Simulation summary

Task: estimate the rev-vdW-DF2//r2SCAN+rVV10 result for the ligand transfer F* + SiCl4 → Cl* + SiFCl3, which hands Cl to a top Ga atom (originally bonded to 3 F and 2 O) on fluorinated β-Ga₂O₃(010) with 11.6 F/nm² (1.37 nm² supercell) (remark: not checked against measurements; includes a rearrangement after desorption; the ligand ends on another atom; the surface is metastable, as it has a lower form).
Answer: energy of the desorbed gaseous product relative to its adsorbed state -0.20 eV

Q: What does DFT (LDA) give for GaN (wurtzite), Gd content 16.7% of cation sites ((0001) layer under equibiaxial strain of -2%, one Ga₄₀Gd₈N₄₈ special quasi-random cell, domain-wall-free polarity inversion through the h-BN-like layered structure) (remark: the same calculation in r2SCAN+rVV10 missed its lab check; real films switch at far lower fields)?
A: The homogeneous-switching coercive field from the path's steepest slope, forward is 47.9 MV/cm and the intrinsic E_c from the steepest slope of the path (backward) is 47.2 MV/cm.

Q: What does r2SCAN+rVV10 give for polar orthorhombic (Pca21) Hf₀.₅Zr₀.₅O₂ with Si on 6.25% of the cation sites (biaxially strained (-1%) (111) film, single Hf₁₅Zr₁₅Si₂O₆₄ SQS, coherent polarization reversal by exchange of the polar and nonpolar spacer layers)?
A: The mean anion displacement relative to the cations is 0.445 Å and the effective charge of an anion over its travel is -1.94 e.

Task: estimate the DFT-r2SCAN result for the point defect V_O in rutile GeO₂ (P4₂/mnm) (energetically preferred configuration in each charge state) (remark: not checked against measurements).
Answer: (+2/0) transition level above the valence band 1.65 eV, rate of change with pressure of E_T − E_V for the (+2/0) level -3 meV/GPa and ∂(E_CBM − ε(+2/0))/∂P 55 meV/GPa

Task: estimate the DFT-PBEsol result for Sr/Sn co-doped zinc-blende GaN (8.33% Sr and 8.33% Sn, as fractions of cation sites) (cell and ions relaxed to zero stress, single Ga₄₀Sr₄Sn₄N₄₈ SQS cell) (remark: not checked against measurements).
Answer: energy difference from the wurtzite phase, E − E_wurtzite 14.6 meV per formula unit

Task: estimate the r2SCAN+rVV10 result for a shorted capacitor of wurtzite AlN (0001) between Co-ended CoAl(001) electrodes (8 cation planes thick, CsCl-type CoAl strained to fit the film, abrupt single-domain model, at the interface that the polarization points away from) (remark: not checked against measurements).
Answer: areal density of N(film)–Co(electrode) contacts 15.4 per nm², shortest contact distance between film N and electrode Co atoms 1.88 Å, average N(film)–Co(electrode) bond length 1.97 Å, areal density of Al(film)–Co(electrode) contacts 20.6 per nm², shortest contact distance between film Al and electrode Co atoms 2.43 Å and average Al(film)–Co(electrode) bond length 2.78 Å

Q: What does HSE06 (partly with r2SCAN force constants) + T-matrix and Boltzmann transport give for F on N's site in wurtzite InN (P63mc) (charge +2, no free-carrier scattering, 1e20 defects/cm³) (remark: the same calculation in r2SCAN missed its lab check on dopants that give free carriers; the defect's scattering is probably a little low)?
A: The κ_lat perpendicular to c at 300 K is 57.7 W m-1 K-1 and the lattice contribution to the thermal conductivity in the c direction at 300 K is 56.4 W m-1 K-1.

Task: estimate the transition-state theory on r2SCAN-D4//PBE0-D3(BJ) result for the gas-phase reaction AlH2(nPr) → AlH3 + propene (remark: not checked against measurements; the saddle lies below the separated products).
Answer: log10 of the high-pressure-limit unimolecular rate constant k∞ in s⁻¹ at 200 °C 2.8, log10 of the high-pressure-limit unimolecular rate constant k∞ in s⁻¹ at 300 °C 4.5 and log10 of the high-pressure-limit unimolecular rate constant k∞ in s⁻¹ at 400 °C 5.8

Q: What does ωB97M-V//ωB97X-D3(BJ) give for Cr⁺ production in the gas phase through e⁻ + CrO → Cr⁺ + O + 2e⁻ (remark: not checked against measurements; unsure, as CCSD(T) disagrees)?
A: The thermochemical threshold at 0 K is 10.98 eV.

Task: estimate the DD-RSH-CAM result for the point defect Ga_Al in monoclinic Al₃YN₄ (Cm) (ordered compound, not a random alloy, Wyckoff site 2a, 4 × N at d_avg = 1.96 Å) (remark: this charge state isn't settled).
Answer: nearest-neighbor Ga-N distance (charge state +1) 1.96 Å, off-center displacement of Ga (charge state +1) 0.13 Å, nearest-neighbor Ga-N distance (charge state 0) 1.97 Å and off-center displacement of Ga (charge state 0) 0.01 Å

Task: estimate the PBE0-D4//rev-vdW-DF2 result for solid Ta(C5Me5)(CH2tBu)2(NtBu) (CH2tBu has SMILES CC(C)(C)[CH2-]) (molecular crystal in the P21/c structure, primitive cell of 4 formula units) (remark: the same calculation in rev-vdW-DF2 missed its lab check on differences between like compounds).
Answer: static-lattice sublimation energy 109.1 kJ mol⁻¹, latent heat of sublimation at 298 K, estimated by subtracting 2RT from the static energy 104.1 kJ mol⁻¹ and D4 dispersion correction to the static sublimation energy 131.5 kJ mol⁻¹

Q: What does HSE06 on r2SCAN+rVV10 geometries give for a free-standing wurtzite (P6_3mc) AlN(0001) slab with 2 cation layers (2×2 cell, with 3 × (OH⁻ added on the positive face and H⁺ added on the negative face) per 33 Å² cell, faces named by its polarization as cut) (remark: not checked against measurements; the film left that phase as it relaxed, and what it became depends on the search; the phase may yet survive in DFT)?
A: The slab energy in excess of the bulk crystal and free H₂O at 0 K, divided by the total area of both surfaces is -0.142 J/m^2 and the energy with respect to bulk wurtzite (P63mc) and gas-phase H₂O at 0 K is -74.0 meV per cation.

Q: What does B2GP-PLYP-D3(BJ)//ωB97X-D3(BJ) give for the electron-capture-induced dissociation of vapor-phase Au(N₂) into N₂ and Au⁻ (remark: not checked against measurements)?
A: The thermochemical threshold at 0 K is -2.10 eV.

Task: estimate the PBEsol ΔSCF on r2SCAN+rVV10 geometries result for an N atom (bonded to 3 Si; accepting an H bond from O) of intact adsorbed trisilylamine on a-InGaZnO₄ (6.9 OH/nm²) (θ = 0.86 nm⁻²) (remark: not checked against measurements; one small patch, and a learned potential made the glass; the surface is metastable, as it has a lower form; at best metastable, as a reacted form is lower).
Answer: ΔE_B(N 1s) relative to N bound to 3 Si in SiH₃(NSi₂H₆)(g) -1.73 eV

Q: What does rev-vdW-DF2//r2SCAN+rVV10 give for SiH₃(NiPr₂) adsorbed on amorphous Al₂O₃ with 7.2 F per nm² (associative (non-dissociative) adsorption at 0.90 nm⁻²) (remark: not checked against measurements; one small patch, and a learned potential made the glass; the surface is metastable, as it has a lower form; a bond of the surface opens)?
A: The E_ads (negative for stable adsorption) is -1.17 eV.

Q: What does DFT-r2SCAN give for RuAl (CsCl prototype), Σ3 (112)[11̄0] symmetric tilt grain boundary, Ta on Al site (replacing Al at the most compressed boundary site, coverage of one solute atom per 0.87 nm²) (remark: not checked against measurements; the host has moments that may be an artifact)?
A: The ΔE_seg from a substitutional site in bulk RuAl (negative = attractive) is 0.10 eV.